Compound; Space group; Functional; Theoretical E_gap [eV]
AuKF4; Pm-3m; HSE; 4.86
Li2B2O3F2; Ccc2; DD-r²SCANH; 11.94